Calculated properties

formula & space group & case & functional & remark & result \\
\hline
gas-phase dissociative electron attachment e⁻ + HiPr-fmd → (CH3)2CHNCHNH + iPr⁻ & - & parent molecule: N,N'-diisopropylformamidine & CCSD(T)//ωB97X-D3(BJ) & not checked against measurements & thermochemical threshold at 0 K 3.69 eV \\
diffusion of the pair of substitutional Mg and a vacancy on Cu sites along the Σ5 (310)[001] symmetric tilt grain boundary in θ-CuAl2 & - & - & r²SCAN & not checked against measurements; the defect's lowest form includes an antisite, and might come apart & energy change on moving the defect from bulk CuAl2 to the boundary (negative if energetically favourable) -0.51 eV \\
amorphous In-Ga oxide (In:Ga = 1:5) & - & O atom (bonded to 3 Ga at 1.87 to 2.00 Å), defect-free, quenched sample 3 & r²SCAN & such values missed their lab check; a learned potential made the glass & ¹⁷O quadrupole coupling C_Q (eQV_zz/h) 5.17 MHz; quadrupolar asymmetry 0.38 \\
TiAl & P4/mmm & free-standing 2.31 nm thick (111) film, indices of the four-atom cell, 10 atomic layers & RPBE on rescaled r²SCAN geometries & this method missed its lab check on elements' work functions & work function Φ 4.20 eV \\
Ti_6 cluster on monolayer MoS2 & - & lowest-energy structure found, unreacted with the surface & r²SCAN+rVV10 & this method missed its lab check; the intact adatom is only metastable; rests on an intact structure that is metastable against reacting with the surface & binding energy per atom relative to isolated adatoms (positive = bound) 1.17 eV; energy required to detach a single atom from the cluster onto the bare surface as an isolated adatom 1.47 eV \\
clean NiSi(010) (Pnma setting, b the shortest axis) & - & F atom (bonded to S; one of 3 alike) of intact adsorbed SF4, coverage = 0.89/nm2 & PBEsol ΔSCF on r²SCAN+rVV10 geometries & not checked against measurements; the thin slab distorts; the surface is metastable, as it has a lower form; at best metastable, as a reacted form is lower & ΔEB(F 1s) + Φ(adsorbate-free surface), relative to the average over 3 F bonded to S in gaseous SF4 -4.44 eV \\
rearranged form of hydroxylated tetragonal SrTiO3(001), SrO-ended, with OH that bridge two Sr and lattice OH, after replacing 6.6 OH per nm² by Br & - & removal of one surface atom as SrBr2(g), 1.21 nm² cell & r²SCAN+rVV10 & not checked against measurements; a rebuilt layer, which a real surface needn't reach; an upper bound & E_removal (easiest site found, any ligands from the surface) 3.33 eV \\
amorphous ZnSnO3 & - & reaction Sn-O + HF → Sn-F + H-O of one molecule with one Sn-O bond, lowest found in a search over such bonds & rev-vdW-DF2 on r²SCAN+rVV10 geometries & barely checked against measurements; a learned potential made the glass; probably about 0.2 eV too low, to judge by coupled cluster on molecules; the search is unsure in glasses with a metal; the molecule may have easier ways to react; the attacked bond doesn't fully break; the energy may include a settling of the glass & energy of the transition state with respect to the separated reactants (free molecule and glass) 0.11 eV \\
niobium nitride (NbN) & Fm-3m, No. 225 & tensile axis [111], superimposed isotropic tension held at 2 GPa, remaining stresses relaxed, with the hydrostatically expanded crystal as the stress and strain reference & RPBE & in r2SCAN the structure is unstable, or nearly so, even before it's strained & true stress at 1% elongation 1.72 GPa; true stress at 2.5% elongation 4.51 GPa; true stress at 5% elongation 9.50 GPa; true stress at 7.5% elongation 13.7 GPa; true stress at 10% elongation 17.1 GPa; true stress at 12.5% elongation 19.2 GPa \\
single Zn adatom on diamond(111) passivated by one H per top-layer C atom & - & - & r²SCAN+rVV10 & - & adatom–H bond length (shortest) at the most stable site 2.97 angstrom; adatom height at the lowest-energy site, relative to the outermost atom of the clean surface 2.60 angstrom; QTAIM (Bader) charge at the minimum-energy site 0.01 e; unsigned Hirshfeld spin moment of the adatom in its ground-state adsorption site 0.00 Bohr magnetons \\
product complex of the gas-phase ligand exchange Ta((CH3)3CN)(N(CH3)2)3 + Al(CH3)3 → Ta((CH3)3CN)(N(CH3)2)2(CH3) + Al(N(CH3)2)(CH3)2 & - & S = 0 & ωB97X-D3(BJ) & - & Al-N bond distance (bond that forms during the reaction) 1.94 angstrom; Mayer bond order (MBO) of the Al–N bond created during the reaction 0.61 \\
Cl_O in low-density a-InGaZnO4 (5.53 g/cm³) & - & O site with d(O–Ga) = 1.87 Å and d(O–In) = 2.11, 2.24, 2.42 Å in the defect-free cell & DD-PBE0 & a learned potential made the glass; not checked against measurements; one site in one model; includes a lasting rearrangement of the glass & Fermi level, counted upwards from the conduction band minimum, at which the ion takes two electrons and parts into a neutral O vacancy and a distant ion (charge +1) -0.21 eV \\
RhAl & Pm-3m & randomly placed Mg atoms on Al sites, 11.8 per 100 lattice sites, or 24% of the Al sites & PBEsol & - & calculated density 8.01 g/cm³; relative volume difference from the pristine crystal with the same number of sites (uncertain by 0.5 percentage points or more) 2.2 % \\
(01-12) facet of InF3 & - & reaction In(acnac)3* → In vacancy + In(acnac)3(g) (acnac = 4-iminopent-2-en-2-olate) at a top In atom (originally bonded to 6 F), cell area 1.17 nm² & r²SCAN+rVV10 & not checked against measurements; a state may be metastable; crowded by its periodic images & energy required for desorption of the etch product 3.75 eV \\
isolated neutral La–Pb atom pair & - & lowest-energy state found, with respect to the isolated atoms & scalar-relativistic PBE0 & not checked against measurements; lacks spin-orbit coupling, which matters here & interaction energy ΔE_int at 1.2 Å 165.8 eV; interaction energy ΔE_int at 1.3 Å 112.9 eV; interaction energy ΔE_int at 1.4 Å 77.95 eV; interaction energy ΔE_int at 1.5 Å 54.11 eV; interaction energy ΔE_int at 1.6 Å 37.46 eV; interaction energy ΔE_int at 1.8 Å 17.18 eV \\
Ir(111), with a quarter layer of O in fcc hollows (2×2) & - & band of the bend of CH bonded to two C and Ir (mixed with the C-C stretch of CH bonded to two C and Ir; the 3rd highest in wavenumber of 6 such; 2 modes per cell) at the reacting site after the step RuCp2 → Ru(C5H5)* + C5H5*, 1.0 nm² cell & PBEsol & not checked against measurements; the product may have lower forms & IR band intensity per simulation cell (electric field along the surface normal) 0.0 km/mol \\